Simulation summary

With r2SCAN+U+rVV10, we obtain for Ni(NH3)4(NO2)2 (space group C2/m) an electrons per atom (filled shells, H 1s) of 0.5 and a band centre from the valence band top (filled shells, H 1s) of -7.26 eV.
With DFT-r2SCAN, we obtain for CeIrH₃ (space group Cmcm, No. 63) an electrons per atom (filled shells, H 1s) of 1.1 and a band centre from the Fermi level (filled shells, H 1s) of -6.10 eV.
With DFT-r2SCAN, we obtain for Pd₃Pt₂Au (space group P4/mmm, No. 123) an electrons per atom (filled shells, Pd 4d) of 9.3, a band centre from the Fermi level (filled shells, Pd 4d) of -2.55 eV, an electrons per atom (filled shells, Pt 5d) of 8.9, a band centre from the Fermi level (filled shells, Pt 5d) of -3.06 eV, an electrons per atom (filled shells, Au 5d) of 9.7 and a band centre from the Fermi level (filled shells, Au 5d) of -4.06 eV.
With DFT-r2SCAN, we obtain for La₂NiC₄ (space group Ibam, No. 72) an electrons per atom (filled shells, C 2p) of 3.1 and a band centre from the Fermi level (filled shells, C 2p) of -4.72 eV.
With DFT-r2SCAN, we obtain for ErCoGa (space group Pnma, No. 62) an electrons per atom (filled shells, Er 5d) of 2.2, a band centre from the Fermi level (filled shells, Er 5d) of -2.30 eV, an electrons per atom (filled shells, Co 3d) of 7.8, a band centre from the Fermi level (filled shells, Co 3d) of -1.93 eV, an electrons per atom (filled shells, Ga 4s) of 1.2 and a band centre from the Fermi level (filled shells, Ga 4s) of -6.80 eV.
With DFT-r2SCAN, we obtain for Ra₃Co(CN)₃ (space group P6₃/m, No. 176) an electrons per atom (filled shells, Co 3d) of 7.8, a band centre from the valence band top (filled shells, Co 3d) of -2.07 eV, an electrons per atom (filled shells, C 2p) of 2.7, a band centre from the valence band top (filled shells, C 2p) of -5.40 eV, an electrons per atom (filled shells, N 2p) of 3.9 and a band centre from the valence band top (filled shells, N 2p) of -5.11 eV.
Calculations on Rb2LaNpO6 (space group Fm-3m) with DFT-r2SCAN yield an electrons per atom (filled shells, Rb 4p) of 5.9, a band centre from the valence band top (filled shells, Rb 4p) of -9.07 eV, an electrons per atom (filled shells, La 5d) of 1.2, a band centre from the valence band top (filled shells, La 5d) of -2.29 eV, an electrons per atom (filled shells, La 4f) of 0.2 and a band centre from the valence band top (filled shells, La 4f) of -1.32 eV.
With DFT-r2SCAN, we obtain for Ba₂Cu₁₅Zn₂ (space group R3̄m, No. 166) an electrons per atom (filled shells, Ba 5p) of 6.0, a band centre from the Fermi level (filled shells, Ba 5p) of -13.48 eV, an electrons per atom (filled shells, Cu 3d) of 9.8, a band centre from the Fermi level (filled shells, Cu 3d) of -3.15 eV, an electrons per atom (filled shells, Zn 3d) of 10 and a band centre from the Fermi level (filled shells, Zn 3d) of -7.77 eV.